Task: estimate the r2SCAN meta-GGA result for the (10-10) surface of SiO2 in P3121 (α-quartz structure, 17.0 Å slab, a corrugated cut whose sides interlock by 1.15 Å, with O outermost on both sides, reconstructed in a cell of 7.31 × 7.31 Å at 96°, on one of the slab's two faces, for the Si atom 0.83 Å below the outermost atom) (remark: the slab may have begun to change phase, so it may depend on the thickness; may depend on the slab's thickness).
Answer: Bader charge 3.24 e and d$_{min}$(Si-O) 1.605 Å

Q: What does r2SCAN meta-GGA give for a (111)-oriented cubic BeSe surface in #216 (one face of a slab cut with steps, 20.9 Å thick, lateral cell 7.31 by 7.31 Å, included angle 60°, Be lying 1.00 Å under that face's outermost atom) (remark: may depend on the slab's thickness)?
A: The Bader charge is 1.61 e and the d$_{min}$(Be-Se) is 2.17 Å.

Q: What does r2SCAN meta-GGA give for the (0001) surface of AlN in P63mc (wurtzite structure, 19.9 Å slab, with a stepped cut in a cell of 6.21 × 6.21 Å at 60°, on one of the slab's two faces, for the outermost N atom) (remark: may depend on the slab's thickness)?
A: The Bader charge is -2.35 e and the d$_{min}$(N-Al) is 1.786 Å.

Task: estimate the r2SCAN meta-GGA result for the (111) surface of CdS in F-43m (20.4 Å slab, with a stepped cut in a cell of 8.31 × 8.31 Å at 60°, on one of the slab's two faces, for the S atom 1.03 Å below the outermost atom) (remark: may depend on the slab's thickness).
Answer: Bader charge -0.94 e and d$_{min}$(S-Cd) 2.508 Å

Q: What does r2SCAN meta-GGA give for a (210)-oriented cubic NaCl surface in #225 (16.3 Å thick slab, stepped cut, 5.60 × 12.52 Å surface cell, topmost Cl atom)?
A: The Bader charge is -0.89 e and the d$_{min}$(Cl-Na) is 2.738 Å.